{"compound": "isolated Co adatom on Al(111) whose top layer contains In at a fraction of 1/4", "method": "RPBE", "remark": "not checked against measurements; the adatom is metastable, as it's lower once it enters or rearranges the surface; functionals disagree on its spin; the added element's arrangement is assumed", "adatom migration barrier for hopping in the most favorable direction [eV]": 0.795, "Ea for exchange with a surface atom [eV]": 0.515}